| compound | space group | method | reflectance (λ = 450 nm) [%] | reflectance (λ = 550 nm) [%] | reflectance (λ = 633 nm) [%] | reflectance (λ = 650 nm) [%] |
|---|---|---|---|---|---|---|
| orthorhombic LaRu$_{2}$AlC | Cmcm | DFT (r2SCAN) | 50 | 51 | 53 | 53 |